Compound; Symmetry; Case; Functional; Remark; Result
wurtzite GaN; P63mc; Li on Ga's site next to O on N's site, charge 0, spin 1/2, about Cs symmetry, nucleus: Ga with 4 N at 1.93 to 1.95 Å, 1.94 Å from the atom with the most spin; PBEsol on HSE06 geometries; the isotropic part lacks core polarization; "isotropic hyperfine parameter a(⁶⁹Ga) -68.0 MHz; dipolar hyperfine coupling T(⁶⁹Ga) (A∥ = A_iso + 2T) -1.89 MHz"
dimolybdenum carbide; Pbcn, No. 60; Ir dissolved, chemical-potential range limited by precipitation of the pure elements or by vacancies forming spontaneously, without other compounds as competing phases; r2SCAN meta-GGA; "not checked against measurements; a lower, disordered structure isn't counted; this route is in doubt"; "Q_int (equilibrium, Mo-rich, from the most stable site) 5.15 eV; Q_int (equilibrium, C-rich, from the most stable site) 5.40 eV"
amorphous InGaZnO4 surface with OH at an areal density of 6.9 nm⁻²; -; "surface Ga atom (bonded to 3 O, and to N of the adsorbate; 1.3 Å below the adsorbate-free surface's top heavy atom) beside the adsorbed product of the step O-Sn(iPr)(NMe2)2* + H2O → O-Sn(iPr)(NMe2)(OH)* + HNMe2 (earlier: Sn(iPr)(NMe2)3 binds at O-H and loses NMe2 as HNMe2), θ = 0.86 nm⁻²"; PBEsol ΔSCF on r2SCAN+rVV10 geometries; "its lab check passed, but had no case like this; one small patch, and a learned potential made the glass; the surface is metastable, as it has a lower form; the product may have lower forms"; Ga 2p3/2 chemical shift referenced to the substrate's own Ga 2p3/2 line 0.42 eV
bare Rh(111) surface; -; ordered monolayer of the phosphonic acid C6H7O3P (R-PO(OH)2 → RPO3* + H2, R = phenyl), 4.6 molecules/nm², 2 per cell; optB88-vdW on rev-vdW-DF2 geometries; "this kind of calculation missed its lab check; such changes were mostly too negative; noisy by about 0.05 eV"; work function shift ΔΦ on coating -1.29 eV